1. Sn2S3Te [P1], As substituting for Te (site 1 of 2), 1 in 4: r²SCAN+D3(BJ) (remark: doubtful) substitution energy 0.7 eV
2. HgInPSe [R3m]: PBEsol shear modulus (Hill average) 22.44 GPa, Young's modulus (Hill average) 59.72 GPa, elastic constant C11 91.07 GPa, elastic constant C12 40.18 GPa, elastic constant C13 39.62 GPa, elastic constant C33 109.3 GPa
3. Ga2Al2NP3 [R3m], neutral N vacancy, 32-atom host supercell: r2SCAN largest shift of a host atom 0.769 Å
4. Ge5Si [P31m], In substituting for Si, 1/6 substitution: r2SCAN (remark: doubtful) substitution energy 0.5 eV
5. (100)-oriented Co2NiAgAl4 surface [Cmmm], 6.0 Å thick film: r2SCAN mean distance to the nearest neighbour 2.422 Å, distance between the film's outermost nuclei 5.344 Å, shortest distance between two atoms 2.342 Å
6. α-tin, substitutional Fe atom, x_Fe = 6.25%: r2SCAN (remark: doubtful) spin polarisation near the Fermi level -11.26 %
7. (110)-oriented Ag3Cu surface [P4/mmm], 4.0 Å thick film: PBEsol (remark: doubtful) density of states within about 0.2 eV of the Fermi level 0.277 states/eV per atom
8. Ruddlesden-Popper barium orthostannate [I4/mmm]: HSE12 theoretical band gap 4.9 eV